Calculated properties

We ran r2SCAN ΔSCF on the complex formed by a La-on-Hf substitution and a Zr-on-Hf substitution in monoclinic hafnia (P2₁/c, monoclinic) (charge -1, atom: Zr with 7 O at 1.97 to 2.26 Å, part of the defect) (remark: such values missed their lab check, which had only other elements) and found that its Zr 3d binding energy minus that of zirconium substituting for hafnium in charge state 0 is -0.35 eV, its initial-state contribution to the Zr 3d core-level shift relative to substitutional Zr on the Hf site in charge state 0 is -0.36 eV and its final-state component of the Zr 3d CLS (vs. Zr_Hf with q = 0) is 0.01 eV.